Calculated properties

compound  space group  theory  result
ScNiAl3  P21/m, monoclinic  r²SCAN  Ni quadrupolar coupling magnitude 10.3 MHz; maximum nickel nuclear quadrupole resonance (NQR) frequency 5.18 MHz
C9H5N3S  P-1, triclinic  r2SCAN+rVV10  elastic stiffness C44 10.4 GPa; elastic stiffness C55 6.2 GPa; elastic stiffness C66 4.5 GPa; elastic stiffness C14 3.2 GPa; elastic stiffness C15 -0.4 GPa; elastic stiffness C16 0.3 GPa
Y2GaBi  Cmcm, orthorhombic  r2SCAN+rVV10  V/N 28 Å^3/atom
Pd2Au8Sn  C2/m, monoclinic  r²SCAN  reflectivity (450 nm) 53 %; reflectivity (550 nm) 61 %; reflectivity (633 nm) 66 %; reflectivity (650 nm) 67 %
LaAgGe2S6  C2/c, monoclinic  r²SCAN  effective mass m_n* for electrons 24° away from [101] 0.52 m0; electron effective mass along the b axis 0.78 m0; effective mass m_n* for electrons 13° away from [10−1] 4.5 m0
TiNi4P2  P42/mnm, tetragonal  r²SCAN  D(E_F) 0.73 per eV per atom
Mg3Ga4Ge2  P-62m  r²SCAN  Ga–Ge nearest-neighbor distance 2.61 angstrom; nearest-neighbour Ga–Ga distance 2.69 angstrom; Mg–Ga nearest-neighbor distance 2.84 angstrom
MgRhGa  P-62m, hexagonal  r²SCAN  Rh–Ga nearest-neighbor distance 2.47 angstrom; Mg–Rh nearest-neighbor distance 2.73 angstrom
ScTiPd6  P4/mmm  r²SCAN  shear modulus G 77.6 GPa; elastic modulus 203 GPa; Poisson ratio (ν) 0.31; density ρ 9.98 g cm⁻³; bulk modulus under hydrostatic loading 177 GPa; universal anisotropic index 0.70
Y3HfIr4  P4/mmm, tetragonal  r²SCAN  compression modulus 155 GPa
Na2PdPb  C2/m, monoclinic  HSE06  calculated E_gap 0.0 eV
Y4Cu3O4S4  I-42m  r²SCAN  mean atoms-in-molecules (AIM) charge on Y 2.17 e; mean atoms-in-molecules (AIM) charge on Cu 0.49 e; mean atoms-in-molecules (AIM) charge on O -1.40 e; mean atoms-in-molecules (AIM) charge on S -1.13 e
K2PdICl3  Amm2, orthorhombic  HSE06  calculated E_gap 1.8 eV
NbVGa2  P4/mmm, tetragonal  r²SCAN  Re(ε) at 633 nm -7.2; ε_2 at 633 nm 20
CuNb2Se4S2  C2/m, monoclinic  r2SCAN+rVV10  S 3p-band center vs. E_F (occupied states) -3.70 eV
SrCa2Ag4  Immm, orthorhombic  r²SCAN  reflectivity (450 nm) 66 %; reflectivity (550 nm) 70 %; reflectivity (633 nm) 68 %; reflectivity (650 nm) 68 %